Calculated properties

- amorphous InGaZnO4 generated with a cooling rate of 3 K/ps, In atom (bonded to 5 O; 3.94 Å from the defect) at interstitial H (charge -1; as H on metal; nearest metals Zn at 1.5 Å, Ga at 2.5 Å, Ga at 2.7 Å, In at 2.9 Å and Ga at 3.0 Å): DFT-r2SCAN (remark: not checked against measurements; a learned potential made the glass; usually not the lowest form at this charge; includes a lasting rearrangement of the glass; without the cell's charged background, about 0.2 eV higher per unit of positive charge; with the core hole its sign may differ) initial-state indium 1s core-electron binding energy minus its mean value in the film without defects 0.33 eV, defect-induced initial-state shift in the In 1s binding energy of the same atom -0.13 eV